Calculated properties

4H-SiC, Mn at the Si position (Mn(Si)), 4H polytype, charge +1, spin 1, on the hexagonal site of Si, about C3v symmetry, nucleus: C with 4 Si at 1.87 to 1.90 Å, 3.61 Å from the atom with the most spin, mean of 3 alike
functional: r²SCAN on HSE06 geometries
remark: may be spin-contaminated; in a test radical the isotropic part was over 25% off the all-electron value
isotropic HFCC for ¹³C: 0.58 MHz
b(¹³C) (where A∥ = a + 2b): 0.51 MHz

alpha-quartz SiO2 (P3221), C on O's site next to C on O's site, charge -1, spin 1/2, about C1 symmetry, nucleus: C with 1 C at 1.48 Å and 2 Si at 1.80 to 1.81 Å, part of the defect and with the most spin
functional: r²SCAN on HSE06 geometries
remark: in a test radical the isotropic part was over 25% off the all-electron value
isotropic HFCC for ¹³C: 44.8 MHz
b(¹³C) (where A∥ = a + 2b): 35.4 MHz

cubic diamond (C), C–C complex (C(i)–C(i)), charge -1, spin 1/2, about C1 symmetry, nucleus: C with 3 C at 1.49 to 1.54 Å, with the most spin
functional: r²SCAN on HSE06 geometries
remark: in a test radical the isotropic part was over 25% off the all-electron value
isotropic HFCC for ¹³C: 246 MHz
b(¹³C) (where A∥ = a + 2b): 36.3 MHz

beta-Si3N4, C at the Si position (C(Si)), charge +1, spin 1/2, about Cs symmetry, nucleus: C with 3 N at 1.37 to 1.40 Å, part of the defect, 2.51 Å from the atom with the most spin
functional: HSE06
isotropic HFCC for ¹³C: 0.31 MHz
b(¹³C) (where A∥ = a + 2b): 0.84 MHz
spin density integrated over the atom's Voronoi cell: -0.001 electrons